Computed values

Formula & Symmetry & System & Method & Result \\
\hline
HfZr$_{2}$Ti$_{2}$N$_{5}$ & Immm & +0.5% biaxial strain in the (001) plane & GGA-PBEsol & density of states N(E) averaged over approximately E$_{F}$ ± 0.2 eV 0.383 states/eV per atom; energy relative to the unstrained structure 0.944 meV per atom; average in-plane normal stress (+ tensile, − compressive) 2.723 GPa \\
CoNiCu$_{2}$ & Pmmm & - & LDA & density of states N(E) averaged over approximately E$_{F}$ ± 0.2 eV 1.256 states/eV per atom; mean magnitude of the group velocity on the Fermi surface 2.371 10⁵ m/s; spin polarization around the Fermi energy -65.76 %; largest local spin magnetic moment μ$_{spin}$ 1.532 μ_B \\